Simulation summary

[non-SCC DFTB (tight binding)] α-quartz SiO2 [P3221]: total energy with respect to the P41212 structure = -1.77 meV atom⁻¹